Computed values

We ran DFT-PBEsol on orthorhombic PtZrSi₂ (#31) (-1.2% biaxial strain in the (001) plane) and found that its density of states within about 0.2 eV of the Fermi energy is 0.300 states/eV per atom, its E(ε) − E(0) is 4.194 meV per atom and its mean in-plane normal stress in the tension-positive convention is -3.542 GPa.
When orthorhombic ZnHf₃ (#25) (on the lattice of Ta3Zn) is calculated with DFT-PBEsol, the density of states within about 0.2 eV of the Fermi energy is 0.760 states/eV per atom.
We ran PBEsol+D3(BJ) on cubic cerium hexaboride (#221) (remark: doubtful) and found that its density of states within about 0.2 eV of the Fermi energy is 0.687 states/eV per atom and its degree of spin polarisation around EF is 58.55 %.
We ran WC on orthorhombic NiPtV (#47) (-3% biaxial strain in the (001) plane) and found that its density of states within about 0.2 eV of the Fermi energy is 0.735 states/eV per atom.
We ran DFT-r2SCAN on Mn6IrPd (P-6m2) and found that its density of states within about 0.2 eV of the Fermi energy is 0.765 states/eV per atom.
When monoclinic Mo₂W (#12) is calculated with DFT-PBE, the density of states within about 0.2 eV of the Fermi energy is 0.543 states/eV per atom.
When a free-standing 2D crystal of ReMo₂S₃Se₃ (-1% biaxial strain in its plane) is calculated with DFT-PBE, the density of states within about 0.2 eV of the Fermi energy is 0.480 states/eV per atom, the E(ε) − E(0) is 2.395 meV per atom and the average in-plane stress σ2D (+ tensile, − compressive) is -1.056 N/m.
When cubic tellurium (#221) is calculated with r2SCAN+rVV10, the density of states within about 0.2 eV of the Fermi energy is 0.555 states/eV per atom and the mean Fermi velocity ⟨vF⟩ is 15.83 10⁵ m/s.
When orthorhombic PdIrSi₂ (#31) (+1.5% biaxial strain in the (001) plane) is calculated with DFT-r2SCAN, the density of states within about 0.2 eV of the Fermi energy is 0.157 states/eV per atom, the E(ε) − E(0) is 6.811 meV per atom and the mean in-plane normal stress in the tension-positive convention is 4.933 GPa.
When MnTe (P63/mmc) is calculated with DFT-PBEsol (remark: doubtful), the density of states within about 0.2 eV of the Fermi energy is 0.353 states/eV per atom.
We ran DFT-PBE on Eu2GaAl3 (R-3m) (-0.75% biaxial strain in the (0001) plane) (remark: doubtful) and found that its density of states within about 0.2 eV of the Fermi energy is 1.109 states/eV per atom and its degree of spin polarisation around EF is 62.28 %.
We ran DFT-PBE on tetragonal IrSrBaO₄ (#107) (-3% biaxial strain in the (001) plane) and found that its density of states within about 0.2 eV of the Fermi energy is 0.492 states/eV per atom.
When rock-salt TiC (Fm-3m) is calculated with rSCAN, the density of states within about 0.2 eV of the Fermi energy is 0.131 states/eV per atom.
We ran PBE+D3(BJ) on hexagonal VWS₄ (#187) and found that its density of states within about 0.2 eV of the Fermi energy is 0.308 states/eV per atom, its degree of spin polarisation around EF is -36.99 % and its largest atomic spin magnetic moment is 0.691 μ_B.
We ran SCAN on gamma-Ni₃Mo (on the lattice of TaNi3) and found that its density of states within about 0.2 eV of the Fermi energy is 0.780 states/eV per atom.
When PbRuAs2 (R3m) (at 4 GPa) is calculated with DFT-PBEsol, the density of states within about 0.2 eV of the Fermi energy is 0.742 states/eV per atom.
We ran DFT-PBE on orthorhombic TiTaSi₂ (#47) and found that its density of states within about 0.2 eV of the Fermi energy is 0.553 states/eV per atom, its mean Fermi velocity ⟨vF⟩ is 4.985 10⁵ m/s, its Voigt–Reuss–Hill shear modulus is 73.17 GPa, its modulus of elasticity (Hill average) is 189.5 GPa, its ν (Hill average) is 0.295 and its longitudinal acoustic velocity (polycrystalline average) is 5.700 km/s.
When trigonal CuSb₂GaS₅ (#156) is calculated with DFT (LDA), the density of states within about 0.2 eV of the Fermi energy is 0.186 states/eV per atom.
We ran DFT (LDA) on Sn2GeSi (P3m1) (+1% uniaxial strain along [0001]) and found that its density of states within about 0.2 eV of the Fermi energy is 0.231 states/eV per atom and its σ_uniaxial (tensile > 0) is 1.029 GPa.
When Cd4S2SeTe (Pmmm) is calculated with DFT-PBEsol, the density of states within about 0.2 eV of the Fermi energy is 0.168 states/eV per atom.
We ran DFT-PBE on orthorhombic Ti₂NbHfSi₄ (#47) (at 10 GPa) and found that its density of states within about 0.2 eV of the Fermi energy is 0.521 states/eV per atom.
We ran AM05 on hexagonal Cr₃C₂N (#189) (-0.8% biaxial strain in the (0001) plane) (remark: doubtful) and found that its density of states within about 0.2 eV of the Fermi energy is 0.392 states/eV per atom, its E(ε) − E(0) is 2.627 meV per atom and its mean in-plane normal stress in the tension-positive convention is -6.533 GPa.
When tetragonal NbTeF₂ (#123) (+2.4% biaxial strain in the (001) plane) is calculated with DFT-r2SCAN, the density of states within about 0.2 eV of the Fermi energy is 0.653 states/eV per atom, the mean Fermi velocity ⟨vF⟩ is 4.139 10⁵ m/s, the E(ε) − E(0) is 16.39 meV per atom and the mean in-plane normal stress in the tension-positive convention is 4.877 GPa.
We ran DFT-PBEsol on monoclinic Pd₄GeSi (#12) and found that its density of states within about 0.2 eV of the Fermi energy is 0.347 states/eV per atom.